Calculated properties

Q: What does r2SCAN give for tetragonal HfZrN2O (I4mm) (at 6 GPa) (remark: doubtful: two programs disagree under PBEsol)?
A: The lattice thermal conductivity κL along c at 300 K is 6.855 W/(m·K).

Task: estimate the PBEsol result for cubic AgGa7 (Fm-3m).
Answer: volume per atom 17.4 Å3/atom

Task: estimate the LDA (VWN) result for cubic BaPt4Cd (F-43m) (on the lattice of BaPt4In).
Answer: electronic DOS in a window of about ±0.2 eV centered on the Fermi energy 0.763 states/eV per atom

Q: What does HSE06 give for cubic Rb3TeF (Pm-3m) (+3% biaxial strain in the (001) plane, other dimensions held) (remark: without LO-TO splitting)?
A: The highest Γ-point phonon frequency is 176 cm⁻¹.

Task: estimate the HSE06 result for tetragonal MgNb2Rh3 (P4/mmm) (remark: doubtful: the average over energy may be far from the value at the Fermi level itself, and can even change the other way).
Answer: electronic DOS in a window of about ±0.2 eV centered on the Fermi energy 0.704 states/eV per atom

Q: What does PBEsol give for α′-Ag3In (+1% uniaxial strain along [111], other dimensions held)?
A: The lowest zone-centre optic mode frequency (negative when imaginary) is 93.91 cm⁻¹.

Task: estimate the r2SCAN result for monoclinic Cs2Li3At5 (C2/m) (remark: without LO-TO splitting).
Answer: highest Γ-point phonon frequency 287 cm⁻¹

Task: estimate the PBEsol result for trigonal NaLi2LaP2 (P-3m1).
Answer: incompressibility 53 GPa